r2SCAN+D3(BJ) gives Cd3SrS4 [P4/mmm, #123] a me* of 0.22 mₑ.